Computed values

- antipolar Pbca HfO2 (100) slab in vacuum (6 cation layers), indexed on a 10.0 × 5.2 × 5.0 Å cell, with 2 HCl taken up on each face per 26 Å² cell: HSE06 on r²SCAN+rVV10 geometries (remark: not checked against measurements; sensitive to the arrangement of H; the k-mesh can miss a band edge) electron affinity (from the bulk band edge, mean of both faces) 3.58 eV
- amorphous 1:4:1 indium-gallium-zinc oxide, Ga atom (bonded to 5 O; 3.72 Å from the defect) at an O vacancy (charge +2; the missing O was bonded to 1 In and 2 Ga; nearest metals In at 2.2 Å, Ga at 2.7 Å, Ga at 2.8 Å, In at 3.3 Å and Ga at 3.5 Å): r2SCAN meta-GGA (remark: not checked against measurements; a learned potential made the glass; without the cell's charged background, about 0.2 eV higher per unit of positive charge; with the core hole its sign may differ) initial-state Ga 1s binding-energy shift (relative to its element's mean in the defect-free film) 0.01 eV, initial-state Ga 1s binding-energy shift (relative to the same atom without the defect) -0.18 eV
- low-density amorphous InGaZnO4 (5.24 g/cm³), O atom (bonded to 2 In and 1 Ga; 2.89 Å from the defect) at interstitial H (charge -1; as H on metal; nearest metals Zn at 1.6 Å, Zn at 1.7 Å, Ga at 2.7 Å, Zn at 3.1 Å and In at 3.1 Å): LAK on r²SCAN geometries (remark: such values missed their lab check; a learned potential made the glass; usually not the lowest form at this charge) quadrupole coupling C_Q of ¹⁷O 5.19 MHz
- gaseous Ga(OH2), name: aquagallium: binary-encounter-Bethe (BEB) theory on Hartree-Fock orbitals with an ωB97M-V threshold (remark: not checked against measurements) total electron-impact ionization cross section at 8 eV 1.53 Å², total electron-impact ionization cross section at 10 eV 2.32 Å², total electron-impact ionization cross section at 12 eV 3.07 Å², total electron-impact ionization cross section at 15 eV 3.99 Å², total electron-impact ionization cross section at 20 eV 5.10 Å², total electron-impact ionization cross section at 30 eV 6.35 Å²
- cyclo[CH(SiI)CHCHCHCH] adsorbed on Ni/Si-terminated NiSi(111): r²SCAN+rVV10//rev-vdW-DF2 (remark: the same calculation in rev-vdW-DF2 missed its lab check) formation energy (against HI(g), SiH4(g), CH4(g) and H2(g)) 3.61 eV
- an isolated pair of neutral Fe and Re atoms, lowest electronic state found, head-on collision, by centre-of-mass energy: scalar-relativistic CCSD(T) (remark: not checked against measurements; lacks spin-orbit coupling, which matters here; less sure, as one determinant describes the pair poorly) distance of closest approach (at 1 eV) 1.884 Å, distance of closest approach (at 3 eV) 1.681 Å
- CoClBr⁻ formation by electron attachment to gas-phase CoClBr2 with loss of a neutral bromine atom: CCSD(T)//ωB97X-D3(BJ) (remark: not checked against measurements; some of this molecule's thresholds have a large triples correction) thermochemical threshold energy at 0 K -1.24 eV
- Co_Se in free-standing monolayer 2H-WSe2: r²SCAN+rVV10 (remark: such values missed their lab check) transition level above valence band (+1/0) 0.24 eV, transition level below conduction band (+1/0) 1.47 eV, transition level relative to the vacuum level (+1/0) -5.11 eV, transition level above valence band (0/-1) 1.52 eV, transition level below conduction band (0/-1) 0.18 eV, transition level relative to the vacuum level (0/-1) -3.82 eV
- H2 adsorbed on bare θ-TaN(0001), ending in Ta, coverage 1.12 per nm², reacted: split into 2 × H (on Ta), 1 H-H bond opened: r²SCAN+rVV10 (remark: the surface is metastable, as it has a lower form) shortest bond from adsorbate H to surface Ta 1.99 Å
- N2O/Si(110):H, with each top-layer Si bonded to a single H, coverage 0.80 per nm², intact: ωB97M-V//r²SCAN+rVV10 (remark: not checked against measurements; at best metastable, as a reacted form is lower in r2SCAN+rVV10) adsorption energy (negative if bound) -0.17 eV
- clean InAs(110), reaction Zn (adatom) + In (top layer) → Zn (top layer) + In (adatom) (an adatom's exchange into the top layer), 1.57 nm² cell: rev-vdW-DF2//r²SCAN+rVV10 (remark: not checked against measurements) activation barrier 0.88 eV, reverse barrier 1.23 eV
- solid La2(C4H14NSi2)6 (C4H14NSi2 has SMILES C[SiH](C)[N-][SiH](C)C), molecular crystal, space group P-1, 2 formula units per primitive cell: rev-vdW-DF2 mean La-N bond length 2.508 Å, mean bridged La-La distance 3.914 Å, shortest intermolecular C-H contact 2.73 Å, shortest intermolecular H-H contact 2.16 Å, shortest intermolecular Si-H contact 3.21 Å
- gaseous MoCp2(OH)2, name: bis(cyclopentadienyl)dihydroxomolybdenum: ωB97M-V without VV10//ωB97X-D3(BJ) (remark: not checked against measurements) mean static electronic polarizability 22.1 Å³
- ZnF2(110), reaction Zn* + F* + SiBr4(g) → ZnBr* + SiFBr3(g) at a top Zn atom (originally bonded to 5 F), 1.65 nm² cell: rev-vdW-DF2//r²SCAN+rVV10 (remark: not checked against measurements) reaction energy of the ligand's uptake -0.92 eV
- gaseous TeI2⁺, doublet, cation of: tellurium diiodide: ωB97X-D3(BJ) zero-point energy 0.036 eV
- CF adsorbed on bare NiAl(110), coverage 1.08 per nm², reacted: split into C (on Al and Ni) and F (on Al), 1 C-F bond opened: r²SCAN+rVV10 (remark: this method missed its lab check; other products may be lower) reactive adsorption energy from the gas (negative if exothermic) -5.60 eV
- Ni-terminated δ-Ni2Si(100) with C substituted for one Si atom 0.6 Å below the surface, axes b < a < c: r²SCAN+rVV10 on rescaled rev-vdW-DF2 geometries (remark: the same calculation in rev-vdW-DF2 missed its lab check on pure metals) segregation energy (from the like site 3.5 Å deep, negative if this site is favored) -0.68 eV
- alumina (Al2O3), recoiling O atom, corundum structure, bonded to 4 Al, 190-atom cell at 0 K, kicked along [1 -0.64 -0.36 -0.5], 54° from pointing at a bonded neighbour, on a line that passes 0.7 Å from the O atom 2.6 Å ahead, one trajectory after a recoil of 32.6 eV: r²SCAN molecular dynamics number of vacant Al sites left 0.00, number of vacant O sites left 1, number of atoms left out of place (interstitial, shifted or on another element's site) 2, number of atoms that took a like atom's site 1, final distance of the struck atom from its site 2.6 Å
- RuAl (Pm-3m), He trapped at a vacancy of Ru, He next to 8 Al and 6 Ru: r2SCAN meta-GGA shortest He-Al distance 2.64 Å, shortest He-Ru distance 3.00 Å, distance of He from the nearest ideal Ru site (a vacated one) 0.00 Å
- 3C-silicon carbide (F-43m, #216), lithium substituting for carbon (Li_C), charge +3, Li relaxed off the site, like an interstitial beside a vacancy, no free-carrier scattering, 1e20 defects/cm³: PBEsol (partly with r²SCAN force constants) + T-matrix and Boltzmann transport (remark: the same calculation in r2SCAN missed its lab check on dopants that give free carriers; the defect's scattering is probably a little low; from a small supercell, whose images affect the defect strongly) mean phonon-defect scattering rate (2 THz) 0.56 ns⁻¹, mean phonon-defect scattering rate (3 THz) 4.4 ns⁻¹, mean phonon-defect scattering rate (4 THz) 33 ns⁻¹, mean phonon-defect scattering rate (6 THz) 220 ns⁻¹, mean phonon-defect scattering rate (8 THz) 140 ns⁻¹, mean phonon-defect scattering rate (12 THz) 120 ns⁻¹
- the gas-phase dissociative ionization e⁻ + SnH2F2 → SnH2F⁺ + F + 2 e⁻: B2GP-PLYP-D3(BJ)//ωB97X-D3(BJ) (remark: not checked against measurements) thermochemical threshold energy at 0 K 13.07 eV
- 2H-molybdenum disulfide (P6_3/mmc, #194), cerium substituting for molybdenum (Ce_Mo): r²SCAN+rVV10 with HSE06 band edges (remark: such peaks were too low in GaN; not checked against measurements) emission peak if radiative (hole capture at charge -2) 0.78 eV
- Ru (P63/mmc), Zn on Ru's site at the coherent twin boundary on (10-12): r2SCAN meta-GGA Bader charge of Zn (on the tighter site in the fault plane) 0.27 e, distance from Zn to its nearest atom (on the tighter site in the fault plane) 2.542 Å, Bader charge of Zn (far from the fault) 0.32 e, distance from Zn to its nearest atom (far from the fault) 2.664 Å, relaxation volume (far from the fault) 0.3 Å³
- Pca2₁ Hf0.5Zr0.5O2 with 6.25% Ge on the cation sites, clamped to the polar phase's (001) plane at +3% biaxial strain, in its own lowest orientation, one quasi-random Hf15Zr15Ge2O64 cell: DFT-LDA (remark: not checked against measurements; the best-oriented polar phase is strongly distorted) energy relative to the monoclinic film 75.5 meV per formula unit